DFT results

formula  case  method  remark  result
amorphous SiO2 with 4.1 OH per nm², carrying the product of O-H* + Mo(PhEt)2 → O-Mo(PhEt)(PhEt·H)*  reaction Mo(PhEt)(PhEt·H)* + H2 → MoH(PhEt)* + PhEt·H2, 1.45 nm² cell, gas at 10 Pa  transition-state theory on rev-vdW-DF2//r2SCAN+rVV10  not checked against measurements; a lower path may exist; one patch of a glass that a learned potential made; the precursor's own reaction is doubtful; the slab has a lower form; with estimated vibrations  log10 of the net rate per site in s⁻¹, ignoring competing reactions (150 °C) -12.6; log10 of the net rate per site in s⁻¹, ignoring competing reactions (250 °C) -8.7; log10 of the net rate per site in s⁻¹, ignoring competing reactions (350 °C) -6.1; log10 of the net rate per site in s⁻¹, ignoring competing reactions (450 °C) -4.2
bare ruthenium(0001)  reaction Hf(NMe2)4 → C8H23HfN4* + H* (by C-H scission; Hf(NMe2)4 = tetrakis(dimethylamido)hafnium) at a full inhibitor layer of butylamine (bound by BuNH2 → C4H10N* + ½ H2; 2.5 per nm²), less one molecule per cell,, 1.57 nm² cell, gas at 10 Pa  transition-state theory on rev-vdW-DF2//r2SCAN+rVV10  not checked against measurements; assumes that the H is carried off; with estimated vibrations  log10 of the net rate per site in s⁻¹, ignoring competing reactions (150 °C) 4.1; log10 of the net rate per site in s⁻¹, ignoring competing reactions (250 °C) 3.5; log10 of the net rate per site in s⁻¹, ignoring competing reactions (350 °C) 2.0
bare tungsten(110)  reaction Hf(NMe2)4 → C8H23HfN4* + H* (by C-H scission; Hf(NMe2)4 = tetrakis(dimethylamido)hafnium) at a full inhibitor layer of 3-hexyne (bound by hexyne → C6H9* + ½ H2; 3.4 per nm²), less one molecule per cell,, 1.48 nm² cell, gas at 10 Pa  transition-state theory on rev-vdW-DF2//r2SCAN+rVV10  not checked against measurements; assumes that the H is carried off; with estimated vibrations  log10 of the net rate per site in s⁻¹, ignoring competing reactions (150 °C) -6.3; log10 of the net rate per site in s⁻¹, ignoring competing reactions (250 °C) -6.4; log10 of the net rate per site in s⁻¹, ignoring competing reactions (350 °C) -6.4
amorphous Si3N4 with 4.3 NH2 and 4.3 NH per 100 Å² of surface  reaction [C2F3O2]* + HfCl4 → Cl* + [C2F3O2]HfCl3 at a full inhibitor layer of CF3COOH (bound by CF3COOH + NH2* → C2O2F3* + NH3; 3.4 per nm²), less one molecule per cell,, 1.16 nm² cell, gas at 10 Pa  transition-state theory on HSE06-D3(BJ)//r2SCAN+rVV10  not checked against measurements; its edge-sharing tetrahedra may be unusually reactive; one patch of a glass that a learned potential made; the slab has a lower form; with estimated vibrations  log10 of the net rate per site in s⁻¹, ignoring competing reactions (150 °C) -12.1; log10 of the net rate per site in s⁻¹, ignoring competing reactions (250 °C) -10.0; log10 of the net rate per site in s⁻¹, ignoring competing reactions (350 °C) -8.6